Computed values

O vacancy near the interface of monoclinic HfO2(001) on amorphous SiO2, d = 5.9 Å from interface 1 into m-HfO2; HSE06 (remark: one site in one model; this method missed its lab check); trap level Et(+2/+1) above EV of monoclinic HfO2: 3.57 eV; trap level Et(+1/0) above EV of monoclinic HfO2: 4.05 eV; trap level Et(0/-1) above EV of monoclinic HfO2: 5.43 eV; trap level Et(-1/-2) above EV of monoclinic HfO2: 5.56 eV